## Al2SeS (P63mc, No. 186), 2D sheet, 3 layers
optB88-vdW results
remark: doubtful
E_vac − E_CBM: 4.59 eV

## TiCu (P4/nmm, No. 129), neutral Ti antisite on the Cu site (Ti(Cu)), under -1.5% of biaxial strain in the (001) plane, 32-atom cell, Cu-rich
DFT (LDA) results
formation energy: 1.63 eV

## ZnSiO3 (R32)
MACE-MPA-0 (machine-learned potential) results
VRH shear modulus G: 77.64 GPa
Hill Young's modulus E_H: 206.8 GPa
elastic constant C11: 314.6 GPa
elastic constant C12: 191.7 GPa
elastic constant C13: 102.6 GPa
elastic constant C33: 417.6 GPa

## minium (Pb3O4), Ga-for-Pb substitution (Ga(Pb)) (6-fold site), 1 in 12
DFT-PBEsol results
unit cell dimension a: 8.692 Å
lattice parameter c: 6.566 Å
doped-site bond distance d_avg, averaged over the 6 nearest neighbours: 2.034 Å
ΔV_atom/V_atom: -4.573 %